DFT results

WC gives TaNb3O8 in Pmmm a density of states within about 0.4 eV of the Fermi level of 0.465 states/eV per atom.

DFT (LDA) predicts that Bi1 O3 Pb1 in Pm-3m has a density of states within about 0.4 eV of the Fermi level of 0.149 states/eV per atom.